Calculated properties

Mg3Cd3S4Se2 [P3m1] was studied in HSE06, where its theoretical smallest direct gap equals 2.777 eV and its hole mass (harmonic mean over directions) equals 0.626 m_e.
Within LDA, Ti2SnS6 [C2/m] (remark: doubtful: the gap is so narrow that the bands may be inverted) is found to have a hole mass (harmonic mean over directions) of 0.444 m_e.
Within vdW-DF3-opt1, Al5N2P2As [R3m] is found to have a density of states within about 0.2 eV of the Fermi level of 0.062 states/eV per atom.
CdZnSnSe4 [I-4] (+1% biaxial strain in the (001) plane) was studied in PBEsol (remark: doubtful), where its mean electronic relative permittivity equals 8.718 and its long-wavelength refractive index (mean over directions) equals 2.953.
Within r²SCAN, AgTi2 [I4/mmm] is found to have a lowest optical phonon at the zone centre (negative if imaginary) of 127.7 cm⁻¹.
ZnBeTe2 [Pmn21] was studied in WC, where its theoretical smallest direct gap equals 1.834 eV.
Ti3Zn2NiInAl2 [Amm2] was studied in PBEsol, where its bulk modulus equals 125 GPa.
PbNi2Pt [I-4m2] was studied in r²SCAN, where its formation energy equals 0.09 eV per atom.